1. potassium mercury oxide K2HgO2 (I4/mmm): r2SCAN ρ 4.86 g/cm³, signed distance to the hull of all other phases (positive above) -239 meV atom⁻¹, cohesive energy 2.77 eV per atom
2. Ti3MoAl2 intermetallic (P-3m1): PBE ρ 5.05 g/cm³, cohesive energy 5.18 eV per atom, DOS at the Fermi level 0.52 per eV per atom
3. zircon-type yttrium chromate(V): PBE+U ρ 4.20 g/cm³
4. chalcopyrite copper gallium diselenide (I-42d): r2SCAN ρ 5.54 g/cm³, signed distance to the hull of all other phases (positive above) -44 meV atom⁻¹, cohesive energy 3.52 eV per atom [measured: density 5.56 g/cm³ (chalcopyrite), cohesive energy 3.456 eV per atom (mass spectrometry)]